Calculated properties

We ran r²SCAN+rVV10 on ordered AsGaS₁.₅Te₁.₅ [R3m] (+0.5% isotropic strain within the (0001) plane) and found that its strain perpendicular to the (0001) plane is -0.519 %.
When BaSrIrMg [R3m] (-2.4% isotropic strain within the (0001) plane) is calculated with r²SCAN, the strain perpendicular to the (0001) plane is 1.608 %.
We ran HSE06 on ordered Ba₀.₈Ca₀.₂Te [R3̄m] (+1.5% isotropic strain within the (0001) plane) and found that its strain perpendicular to the (0001) plane is -1.403 %.
When IrCo2 [P-3m1] (+2.4% biaxial strain in the (0001) plane) is calculated with PBEsol, the strain perpendicular to the (0001) plane is -1.199 %.
We ran HSE06 on RhC6N6H3 [P-31m] (-2.4% biaxial strain in the (0001) plane) and found that its strain perpendicular to the (0001) plane is 2.783 %.
We ran HSE06+D3 on Ga₃Se₂S [P3m1] (-0.75% isotropic strain within the (0001) plane) and found that its strain perpendicular to the (0001) plane is 0.568 %.
When ordered HfS₁.₂Te₀.₈ [P3m1] (+1.5% isotropic strain within the (0001) plane) is calculated with r²SCAN+D3(BJ), the strain perpendicular to the (0001) plane is -0.830 %.
We ran HSE06 on Ac₂O₃ [P3̄m1] (-3% isotropic strain within the (0001) plane) and found that its strain perpendicular to the (0001) plane is 3.569 %.